DFT results

Task: estimate the PET-MAD-S 1.6 (machine-learned potential) result for ZrPtIn5 in P4/mmm.
Answer: G_Hill 22.34 GPa, Young's modulus (Voigt–Reuss–Hill average) 61.14 GPa, second-order elastic constant C11 116.0 GPa, second-order elastic constant C12 49.54 GPa, second-order elastic constant C13 65.07 GPa and second-order elastic constant C33 106.5 GPa